First-principles data

r2SCAN gives Bi1 Ca1 P1 Sr2 (P4/mmm) (under 3 GPa pressure) a theoretical energy gap of 0.4 eV.
PBEsol gives Ge1 Ni3 (Fm3̄m) a theoretical energy gap of 0.0 eV.
HSE06+D3 predicts that As1 Au1 S1 (Pca2₁) has a theoretical energy gap of 1.0 eV.
mTASK gives GaAl4P5 (I-4m2) (on the lattice of GaAl4As5) a theoretical energy gap of 3.0 eV.
N12-SX predicts that Ba1 Hg1 K1 Sb1 (P4/nmm) has a theoretical energy gap of 1.2 eV.
LDA gives Ga5AlP4Sb2 (P3m1) a theoretical energy gap of 0.0 eV.
HSE06 gives Mn1 N2 Se2 (C2/m) (spiral order, spins rotating in 120° steps) a theoretical energy gap of 0.0 eV.
PBEsol gives Ge3 Se1 (Cmcm) a theoretical energy gap of 0.0 eV.
PBEsol gives O8 Pb2 Sn3 (C2/m) (with the lattice vectors of Ca₂Sn₃O₈) a theoretical energy gap of 1.8 eV.
ωB97X predicts that Ge1 H2 Sr3 (Cmcm) has a theoretical energy gap of 4.4 eV.
r2SCAN+D4 predicts that CdC2N2S2 (C2/c) (on the lattice of CaC2N2S2) has a theoretical energy gap of 1.9 eV.
PBEsol gives Fe1 Pd1 S2 (P6̄m2) (-3% axial strain along [0001] at fixed cross-section) a theoretical energy gap of 0.0 eV.
PBEsol gives Ca1 Ni1 O3 Pt3 S5 (Cm) (remark: not the ground state) a theoretical energy gap of 0.0 eV.
HSE06 predicts that B2 Co1 Ga1 O6 (R3̄) (alternating spin-up and spin-down (101̄0) planes) has a theoretical energy gap of 4.3 eV.
PBEsol+DMFT gives As1 Cu1 O1 Pt1 (P4/nmm) a theoretical energy gap of 0.0 eV.
PBEsol gives Cd2 Hg1 S1 Se2 (P3̄m1) a theoretical energy gap of 0.0 eV.
LDA predicts that Cr2NiCu (P4/mmm) has a theoretical energy gap of 0.0 eV.
WC gives NbAu2 (P6/mmm) (+2% biaxial strain in the (0001) plane) a theoretical energy gap of 0.0 eV.
HSE06 predicts that Pt5 Ta4 (I4/mmm) has a theoretical energy gap of 0.0 eV.
LC-ωPBE gives zinc hexafluorotitanate (Fm3̄m) (under 8 GPa pressure) a theoretical energy gap of 12.2 eV.
PBEsol gives At3 P1 (R3̄) (with the lattice vectors of AsAt₃) a theoretical energy gap of 1.4 eV.
PBEsol predicts that Br1 Cl6 Cs2 Cu1 (I4/mmm) has a theoretical energy gap of 0.5 eV.
rev-vdW-DF2 predicts that Cd1 Sb4 Te7 (P3̄m1) (with the lattice vectors of MgSb₄Te₇) has a theoretical energy gap of 0.0 eV.
LDA predicts that Hf1 S4 Se2 Sn2 (P3̄m1) has a theoretical energy gap of 0.7 eV.